Calculated properties

Compound & System & Theory & Remark & per-cell gain in infrared absorption intensity, given as that of one equally tall line [km/mol] \\
\hline
α-cristobalite SiO$_2$(101) surface with 4.9 single silanol groups per nm² & gain peak (mostly the bend of OH bonded to Si; the lower in wavenumber of 2 such) in the infrared difference spectrum (after less before, reacting groups only, field normal to the surface, 20 cm-1 line width) of the step O-H* + SiMe3(NEt2) → O-SiMe2(NEt2)* + CH4, cell area 1.6 nm² & r²SCAN+rVV10 & not checked against measurements; the product may have lower forms & 33 \\